First-principles data

Crystal	Space group	Theory	Remark	Highest phonon wavenumber at q = 0 (without LO–TO splitting) [1/cm]
BaBi2Se4	Cmcm, No. 63	r²SCAN+rVV10	has imaginary modes; without LO-TO splitting	186